Computed values

1. Li2BaGeTeS3 [Cm]: r2SCAN+rVV10 average Bader charge of Li 0.89 e, average Bader charge of Ba 1.48 e, average Bader charge of Ge 1.22 e, average Bader charge of Te -0.94 e, average Bader charge of S -1.18 e